Sc substituting for Sn in Cu2HgSnTe4 [I-42m] (1 in 4) was studied in r²SCAN, where its substitutional energy equals -2.00 eV. Within r²SCAN, Y replacing Ca in Ca2PtAu [#225] (1 in 16) is found to have a substitutional energy of -0.47 eV. Nb replacing Ta (12-fold site) in Ta3B4 [#71] (1 in 15) was studied in r²SCAN+D3(BJ), where its substitutional energy equals -0.14 eV. Al replacing Sn (3-fold site) in Sr3Zn2Sn4 [#12] (1 in 12) was studied in GGA-PBEsol, where its substitutional energy equals 0.75 eV. Within r²SCAN, Rh replacing Ir in LaIr2B2N [#139] (1 in 10) is found to have a substitutional energy of -0.05 eV. In replacing Ag in PtAgCu8Al2 [#1] (1 in 4) was studied in PET-OMAD-S (machine-learned potential), where its substitutional energy equals -0.09 eV. Pt replacing B in silver tetracyanoborate [#215] (1 in 4) was studied in MACE-MPA-0+D3(BJ) (machine-learned potential), where its substitutional energy equals 1.78 eV. Within SCAN, Al replacing Pt in fluorite-type PtSn2 (1 in 8) (remark: doubtful: it includes the strain energy of another functional's geometry) is found to have a substitutional energy of 2.55 eV.